Computed values

chalcopyrite MgSiN$_{2}$, (110) slab, film thickness 9.8 Å | PBE+D3(BJ) | electron affinity χ: 2.79 eV
zinc-blende AlSb, (110) slab, film thickness 8.7 Å | RPBE+D3 | electron affinity χ: 3.81 eV [experiment: electron affinity = 3.65 eV (single crystal, (110) face, photoelectric threshold minus gap)]
B1 BaO, (110) slab, film thickness 7.9 Å | PBE+D4 | electron affinity χ: 1.07 eV [experiment: BaO (Fm-3m): electron affinity = 1 eV]
baddeleyite-type TaNO, (001) slab, film thickness 10.2 Å | r2SCAN meta-GGA | electron affinity χ: 5.04 eV